1. Fe3NiB2 [Fmm2], -1% strain applied along the [001] axis: DFT-PBEsol lattice parameter a 4.182 Å, b 7.053 Å, cell parameter along the c axis 7.022 Å, density 7.949 g/cm3, mean NN distance 2.118 Å, shortest Fe–neighbor distance in the first coordination shell 2.130 Å